DFT results

compound  space group  system  functional  remark  result
Ni3Al2  Fdd2, No. 43  (1 0 0) slab, 8.4 Å thick layer  LDA  -  near-Fermi-level density of states (DOS, window half-width ≈ 0.2 eV) 0.657 states/eV per atom
Hf4RhPd  Cmmm  (100) surface, 9.2 Å film  HSE  -  near-Fermi-level density of states (DOS, window half-width ≈ 0.2 eV) 0.497 states/eV per atom
Mn3Ga2Al2  C2/m, No. 12  -  r²SCAN  -  near-Fermi-level density of states (DOS, window half-width ≈ 0.2 eV) 0.530 states/eV per atom; spin polarization near EF -30.08 %; largest local magnetic moment (spin contribution) 3.084 Bohr magnetons
D019 Co3Pt  -  -  TASK  -  near-Fermi-level density of states (DOS, window half-width ≈ 0.2 eV) 0.556 states/eV per atom; spin polarization near EF -63.75 %; largest local magnetic moment (spin contribution) 2.020 Bohr magnetons
IrSn2  Fm-3m  (311) surface, 3.8 Å film  HSE  -  near-Fermi-level density of states (DOS, window half-width ≈ 0.2 eV) 0.479 states/eV per atom
InAlSe2  I4/mcm  (100) surface, 12.2 Å film  GGA-PBEsol  doubtful  near-Fermi-level density of states (DOS, window half-width ≈ 0.2 eV) 0.140 states/eV per atom
chromium monophosphide  -  (100) film, ca. 9 Å thick, outermost chromium exchanged for molybdenum  r²SCAN  -  near-Fermi-level density of states (DOS, window half-width ≈ 0.2 eV) 0.839 states/eV per atom
Zr4Al  I4/m, No. 87  (1 1 0) slab, 14.9 Å thick layer  r2SCAN+SOC  -  near-Fermi-level density of states (DOS, window half-width ≈ 0.2 eV) 1.274 states/eV per atom